TiWNi4 (C2/m) was studied in PET-OMat-S (machine-learned potential), where its bulk elastic modulus equals 204 GPa.

A (010) slab of α-PbO2-type titanium dioxide (5.4 Å thick film) was studied in rigid-ion Morse (force field) (remark: doubtful), where its γ_surf equals 1.20 J/m². Measurements on TiO2 (rutile, P42/mnm) find a mean surface energy of 2.2 J/m² (surface enthalpy).

Within DFT (PBEsol), Sc2AlInO6 (R3) is found to have a crystallographic density Dx of 4.917 g/cm3, an average nearest-neighbor distance of 1.979 Å, a unit-cell parameter a of 5.236 Å, a c of 13.98 Å, an average distance d_avg from In to the 6 nearest atoms of 2.194 Å and an average distance d_avg from Al to the 6 nearest atoms of 1.946 Å.

Within TPSS, a (001) slab of rocksalt barium selenide (Fm-3m) (9.9 Å thick film) is found to have an ionisation energy of 4.20 eV. When BaSe (cubic, Fm-3m) is measured, the ionisation energy is 4.7 eV (298 K, photoelectric threshold).

Within DFT (PBE), a (100) slab of titanium monosilicide (Cmmm) (3.6 Å thick film) is found to have a γ_surf of 1.66 J/m².

Within GFN1-xTB (tight binding), NbTiS4 (Pmn21) (remark: doubtful: it relaxed to a cell whose proportions differ from the given one's by over 8%) is found to have a V/N of 16.5 A^3/atom.

A (100) slab of ordered In0.5Ga0.5S (Pmn21) (3.8 Å thick film) was studied in DFT (PBEsol), where its average nearest-neighbor distance equals 2.413 Å, its geometric slab thickness excluding atomic radii equals 2.892 Å and its separation of the closest pair of atoms equals 2.308 Å.

PtZnGa2Al2 (R3m) was studied in PW91, where its D(E) averaged from about 0.4 eV below to about 0.4 eV above EF equals 0.321 states/eV per atom.

Within DFT (PBEsol), a substitutional Cl impurity at the O site (Cl_O) in InCu3O2 (R-3m) (1 out of 8) is found to have a ΔE_sub of 1.18 eV.

Within DFT (PBEsol), RuNiSi2 (P21) is found to have a V/N of 12.0 A^3/atom.

In3Ga2AlP6 (C2) was studied in AM05 (remark: doubtful: it includes the strain energy of another functional's geometry), where its ΔEf equals -0.31 eV atom⁻¹.

Within DFT (PBEsol), ordered Ba0.5Sr0.5SnO2 (P21) is found to have a ΔEf of -2.08 eV atom⁻¹.

A substitutional N impurity at the O site (N_O) in normal spinel zinc orthostannate (Fd-3m) (with 6.25% nitrogen) was studied in DFT (PBE), where its unit-cell parameter a equals 8.761 Å, its average bond length at the dopant site (4 nearest neighbors) equals 2.059 Å and its atomic volume change ΔΩ/Ω0 equals 0.164 %.

Within MACE-MPA-0 (machine-learned potential), TaMnFe4 (P63mc) is found to have a ΔEf of -0.11 eV atom⁻¹.

Within DFT-LDA, Sb substituting for Ge in Ge3Si3N8 (P-6) (1 in 6) (remark: doubtful: it includes the strain energy of another functional's geometry) is found to have a ΔE_sub of 4.13 eV.

Si3CGe2 (Cm) was studied in r2SCAN meta-GGA, where its D(E) averaged from about 0.4 eV below to about 0.4 eV above EF equals 0.069 states/eV per atom.